## perovskite BaTiO3:Ga,Ta (1 Ga_Ti + 1 Ta_Ti per 8 f.u.), lowest arrangement found, stress-free, space group Cm
r2SCAN+rVV10 results
remark: not checked against measurements
calculated E_g: 2.44 eV

## polar orthorhombic ZrO2 (Pca2₁) with N on 3.12% of anion sites, charge-compensated by vacancies on 1.56% of O sites, (001) film at -2% biaxial strain, Zr32O61N2 cell, uniform polarization reversal with oxygen crossing the cation planes, through Pbcm
HSE06 on r2SCAN+rVV10 geometries results
calculated E_g (at the transition state): 4.28 eV

## polar orthorhombic (Pca21) ZrO2 with Sc on 3.12% of the cation sites and V on 3.12% of the cation sites, stress-free, one quasi-random Zr30ScVO64 cell, uniform polarization reversal with the polar and spacer layers swapping roles
HSE06 on r2SCAN+rVV10 geometries results
calculated E_g (at the transition state): 3.59 eV

## vacancy-compensated Sc-doped rocksalt Zn0.67Mg0.33O (Sc on 12.5% and vacancies on 6.25% of all cation sites), stress-free, one quasi-random Zn23Mg16Sc6O48 cell
HSE06 on r2SCAN+rVV10 geometries results
remark: this method missed its lab check
calculated E_g (counting any defect levels): 3.94 eV

## Mg-Ti codoped zincblende Al0.67Sc0.33N with 4.17% and 4.17% of the cations replaced, respectively, stress-free, one quasi-random Al28Sc16Ti2Mg2N48 cell
DFT (LDA) results
remark: the same calculation in HSE06 missed its lab check
calculated E_g (counting any defect levels): 2.48 eV

## orthorhombic antipolar Hf0.5Zr0.5O2 (space group No. 61, Pbca) containing magnesium on 6.25% of its cation sites and charge-balancing oxygen vacancies on 3.12% of its O sites, clamped to the polar phase's (111) plane at -2% biaxial strain, in its own lowest orientation, one quasi-random Hf15Zr15Mg2O62 cell
HSE06 on r2SCAN+rVV10 geometries results
remark: not checked against measurements
calculated E_g (counting any defect levels): 5.29 eV

## antipolar orthorhombic (Pbca) HfO2 with Ba on 6.25% of the cation sites and W on 6.25% of the cation sites, stress-free, one quasi-random Hf28Ba2W2O64 cell
DFT-PBEsol results
remark: not checked against measurements
calculated E_g (counting any defect levels): 2.00 eV

## SrHfO3 perovskite with 2 Gd on Sr sites and 1 strontium vacancy per 8 f.u., lowest arrangement found, stress-free, space group Pm
DD-PBE0 on r2SCAN+rVV10 geometries results
remark: not checked against measurements; 4f levels left out
calculated E_g: 6.45 eV

## non-polar orthorhombic (Pbcn) HfO2 with Ca on 3.12% of the cation sites and Nb on 6.25% of the cation sites, stress-free, one quasi-random Hf29Nb2CaO64 cell
HSE06 on r2SCAN+rVV10 geometries results
remark: not checked against measurements
calculated E_g (counting any defect levels): 5.15 eV

## Ti-substituted Pca2₁ HfO2, 12.5% of cation sites, (001) film at 0% biaxial strain, one quasi-random Hf28Ti4O64 cell, uniform polarization reversal with the polar and spacer layers swapping roles
HSE06 on r2SCAN+rVV10 geometries results
calculated E_g (at the transition state): 4.72 eV

## Gd-substituted polar orthorhombic HfO2 with Gd on 6.25% of cation sites and 1.56% of the O sites vacant to compensate it, (111) film at +3% biaxial strain, one quasi-random Hf30Gd2O63 cell, uniform polarization reversal through the tetragonal structure
HSE06 on r2SCAN+rVV10 geometries results
remark: the tetragonal structure is no minimum here, so the path may pass by others; 4f levels left out
calculated E_g (at the transition state): 5.05 eV

## CaTiO3 in the perovskite structure with 1 Bi and 1 Sc substituting for Ca and Ti, respectively, per 8 f.u., one quasi-random cell, stress-free, space group P1
HSE06 on r2SCAN+rVV10 geometries results
remark: not checked against measurements
calculated E_g: 3.46 eV

## Li-Al codoped zincblende ZnO with 8.33% and 8.33% of the cations replaced, respectively, stress-free, one quasi-random Zn40Li4Al4O48 cell
HSE06 on r2SCAN+rVV10 geometries results
remark: this method missed its lab check
calculated E_g (counting any defect levels): 2.61 eV

## Y-substituted polar orthorhombic Hf0.5Zr0.5O2 with Y on 12.5% of cation sites and 3.12% of the O sites vacant to compensate it, clamped to the polar phase's (111) plane at +2% biaxial strain, in its own lowest orientation, one quasi-random Hf14Zr14Y4O62 cell
HSE06 on r2SCAN+rVV10 geometries results
remark: not checked against measurements; the best-oriented polar phase is strongly distorted
calculated E_g (counting any defect levels): 5.27 eV

## zinc blende Al0.67Sc0.33N with As on 8.33% of the anion sites, stress-free, one quasi-random Al32Sc16N44As4 cell
r2SCAN+rVV10 results
remark: the same calculation in HSE06 missed its lab check
calculated E_g (counting any defect levels): 1.70 eV

## polar orthorhombic (Pca21) HfO2 with La on 6.25% of the cation sites and compensating vacancies on 1.56% of the O sites, (111) film at -3% biaxial strain, one quasi-random Hf30La2O63 cell, uniform polarization reversal with oxygen crossing the cation planes, through Pbcm
HSE06 on r2SCAN+rVV10 geometries results
calculated E_g (at the transition state): 4.81 eV

## cubic zinc-blende ZnS with 25% of the cations substituted by Cd, stress-free, one quasi-random Zn36Cd12S48 cell
DFT-r2SCAN results
remark: the same calculation in HSE06 missed its lab check
calculated E_g (counting any defect levels): 2.29 eV

## a bilayer of HfSSe (Se-Hf-S from the bottom) on HfS2 in AbC AbC stacking, sites lettered from the bottom, anions in capitals, strained to a common lattice
HSE06 on r2SCAN+rVV10 geometries results
remark: not checked against measurements
calculated E_g: 1.37 eV

## antipolar orthorhombic (Pbca) Hf0.5Zr0.5O2 co-doped with 6.25 cat.% Mg and 12.5 cat.% Nb, stress-free, one quasi-random Hf13Zr13Nb4Mg2O64 cell
DFT-r2SCAN results
remark: not checked against measurements
calculated E_g (counting any defect levels): 3.15 eV

## antipolar orthorhombic (Pbca) HfO2 with Se on 3.12% of the anion sites, stress-free, Hf32O62Se2 cell
DFT (LDA) results
remark: not checked against measurements
calculated E_g (counting any defect levels): 2.06 eV

## Mg/V co-doped rocksalt AlN with 8.33% Mg and 4.17% V on the cation sites, stress-free, one quasi-random Al42Mg4V2N48 cell
HSE06 on r2SCAN+rVV10 geometries results
remark: this method missed its lab check
calculated E_g (counting any defect levels): 1.51 eV

## monoclinic (P21/c) HfO2 with La on 9.38% of the cation sites and V on 9.38% of the cation sites, stress-free, one quasi-random Hf26La3V3O64 cell
HSE06 on r2SCAN+rVV10 geometries results
remark: not checked against measurements
calculated E_g (counting any defect levels): 3.34 eV

## Ca/Sn co-doped rocksalt AlN with 12.5% Ca and 12.5% Sn on the cation sites, stress-free, one quasi-random Al36Ca6Sn6N48 cell
r2SCAN+rVV10 results
remark: the same calculation in HSE06 missed its lab check
calculated E_g (counting any defect levels): 2.62 eV

## Mg-substituted polar orthorhombic Hf0.5Zr0.5O2 with Mg on 3.12% of cation sites and 1.56% of the O sites vacant to compensate it, clamped to the polar phase's (001) plane at +1% biaxial strain, in its own lowest orientation, one quasi-random Zr16Hf15MgO63 cell
DFT-PBEsol results
remark: not checked against measurements
calculated E_g (counting any defect levels): 3.69 eV